a T-phase (P42/nmc) Hf₀.₅Zr₀.₅O₂ (101) film with 5 layers of metal ions and vacuum on both sides (Miller indices referred to a 3.6 × 3.6 × 5.2 Å cell, alternating Hf and Zr planes, 5 H₂O adsorbed per 45 Å² cell on each surface) was studied in PBEsol on r2SCAN+rVV10 geometries (remark: the same calculation in r2SCAN+rVV10 missed its lab check; it may have no barrier to the lower form; only metastable), where its surface energy γ (mean of both faces, relative to the crystal and free H2O at 0 K) equals -0.61 J m⁻².